Simulation summary

Within DD-r2SCAN, interstitial N in zinc-blende GaAs (space group F-43m) (net spin 1 μB at charge 0 and 0 μB at charge -1) (remark: such values missed their lab check) is found to have a relaxation energy (charge 0, from the geometry of charge -1) of 0.39 eV, a Huang Rhys factor (charge 0, from the geometry of charge -1) of 38, an effective phonon energy (charge 0, along the 0/-1 configuration coordinate) of 10 meV, a relaxation energy (charge -1, from the geometry of charge 0) of 0.44 eV, a Huang Rhys factor (charge -1, from the geometry of charge 0) of 25 and an effective phonon energy (charge -1, along the 0/-1 configuration coordinate) of 17 meV. Copper incorporated on the silicon sublattice in zinc-blende silicon carbide (net spin 2 μB at charge -1 and 1 μB at charge -2) was studied in HISS (remark: the spin is unsure; such values missed their lab check), where its relaxation energy (charge -1, from the geometry of charge -2) equals 0.30 eV, its Huang Rhys factor (charge -1, from the geometry of charge -2) equals 4.7, its effective phonon energy (charge -1, along the -1/-2 configuration coordinate) equals 55 meV, its relaxation energy (charge -2, from the geometry of charge -1) equals 0.30 eV, its Huang Rhys factor (charge -2, from the geometry of charge -1) equals 4.6 and its effective phonon energy (charge -2, along the -1/-2 configuration coordinate) equals 56 meV.